Calculated properties

We ran PET-MAD-S 1.6 (machine-learned potential) on CaTaN2 (R-3m) (remark: without LO-TO splitting) and found that its highest phonon wavenumber at q = 0 (without LO–TO splitting) is 653 cm-1.